formula  symmetry  case  functional  result
In2GaAl4P7  Imm2  +0.5% biaxial strain in the (001) plane  GGA-PBE  largest In–ligand distance in the first coordination shell 2.568 Å; strain component in the direction normal to (001) -0.489 %
NbMoN2  P63/mmc  -  MACE-MPA-0 (machine-learned potential)  ΔEf -0.70 eV atom⁻¹